First-principles data

BaCl2 (001) on top of Li2S (111) was studied in r2SCAN+rVV10 with HSE06 band edges, where its VBO (BaCl2 relative to Li2S) equals -1.47 eV and its CBO (BaCl2 relative to Li2S) equals 0.458 eV.